Computed values

rVV10 gives C6H9FO4 [P2_12_12_1, #19] (at p = 2 GPa) (remark: doubtful: the cell isn't fully relaxed) a lowest zone-centre optic mode frequency (negative when imaginary) of 49.54 1/cm. MACE-MPA-0 (machine-learned potential) predicts that Co3Ir2Rh [Pmm2, #25] has a lowest zone-centre optic mode frequency (negative when imaginary) of 83.43 1/cm.